Task: estimate the DFT-r2SCAN result for Li at the Hf position (Li_Hf) in m-HfO2 (spin-polarized, total moment 1 μB at charge state -2 and 0 μB at charge state -3) (remark: one charge is never the lowest (negative U); this method missed its lab check).
Answer: transition level ε(2−/3−) measured from the VBM 0.68 eV and transition level ε(2−/3−) measured down from the CBM 3.90 eV

Q: What does r2SCAN with HSE06 band edges give for Ta at the Nb position (Ta_Nb) in ferroelectric LiNbO3 (remark: spin-orbit coupling matters here, and is left out; less sure for a partly filled d or f shell; the carriers may be the host's own; a charge may not be stable; the host's gap is unsure)?
A: The transition level ε(4+/0) measured from the VBM is 0.97 eV and the transition level ε(4+/0) measured down from the CBM is 4.06 eV.

Task: estimate the G0W0 from r2SCAN + r2SCAN relaxation energies result for Nb on Ge's site in diamond-cubic Ge (space group Fd-3m) (remark: an unsure finite-size correction; spin-orbit coupling matters here, and is left out; less sure for a partly filled d or f shell; not converged with the cell's size; not checked against measurements).
Answer: transition level ε(+/0) measured from the VBM 0.25 eV

Q: What does rev-vdW-DF2 give for freestanding monolayer h-BN with Au substituted at the N site (remark: the electrons may not be bound; such values missed their lab check)?
A: The transition level ε(0/−) measured from the VBM is 4.32 eV and the charge-state transition energy E(0/-1) on the absolute vacuum scale is -1.65 eV.

Q: What does DFT-r2SCAN give for nitrogen incorporated in place of oxygen in the amorphous InGaZnO4 network (where the host O had bonds of 1.86 Å to Ga, 1.97 Å to Zn and 2.21 Å to In) (remark: a learned potential made the glass; not checked against measurements, and a related check on crystals missed; one site in one model)?
A: The transition level ε(+/−) measured from the VBM is 1.00 eV.

Q: What does DFT-HSE06 give for the Y-vacancy pair (Y_Al–V_Al) in AlN (spin state with total moment 1 μB for defect charge -2 and 0 μB for defect charge -3, metastable form of the defect at charge -2)?
A: The transition level ε(2−/3−) measured from the VBM is 2.63 eV and the transition level ε(2−/3−) measured down from the CBM is 2.96 eV.

Task: estimate the HISS result for interstitial N in diamond cubic Si (space group Fd-3m) (net spin 0 μB at charge +1 and 1 μB at charge 0) (remark: this method missed its lab check).
Answer: transition level ε(+/0) measured from the VBM 0.67 eV and transition level ε(+/0) measured down from the CBM 0.75 eV
Experimentally, Si (Fd-3m) has a defect level below the conduction band of 0.142 eV (for N, donor, ion implanted at 625 C, possibly interstitial N) and a defect level below the conduction band of 0.142 eV (for N, donor, implanted at 625 C, possibly interstitial N).

Task: estimate the DFT-HSE06 result for N on O's site in amorphous In-Ga-Zn oxide (In:Ga:Zn = 1:3:2) (at an O site originally bonded to Ga at 1.84 Å, Zn at 1.88 Å, In at 2.22 Å) (remark: a learned potential made the glass; not checked against measurements, and a related check on crystals missed; one site in one model).
Answer: transition level ε(+/−) measured from the VBM 1.38 eV